Simulation summary

compound & system & method & remark & maximum zone-center phonon frequency (no LO-TO splitting) [cm⁻¹] \\
\hline
TaWS4 & sheet, +3.6% biaxial strain in its plane & r2SCAN meta-GGA & without LO-TO splitting & 397 \\